r2SCAN on r2SCAN+rVV10 geometries run on adsorbate-free Pt(111), surface Pt atom (bonded to H and 9 Pt; level with the adsorbate-free surface's top heavy atom; one of 3 alike) beside the adsorbed product of the step GeH4 → GeH3* + H*, coverage 0.94 per nm² (remark: the program warned about the relaxation's electronic state; the product may have lower forms) finished: initial-state Bader charge of Pt (no core hole) = -0.03 e, final-state partial charge on Pt from Bader analysis, including the charge of the core hole = 0.03 e
PBEsol ΔSCF on r2SCAN+rVV10 geometries run on pristine Cu2O (111) facet, C atom (in C2H5; bonded to 3 H and C) of reacted ZnEt2 (split into C2H5Zn (on Cu and O) and C2H5O (with O from the slab, with no bond to the surface)), coverage 0.81 per nm² (remark: not checked against measurements; another termination may be more stable; the surface is metastable, as it has a lower form; includes a rearrangement of the slab; other products may be lower) finished: ΔBE(C 1s) relative to the C bonded to 3 H and C in gaseous diethylzinc = -0.03 eV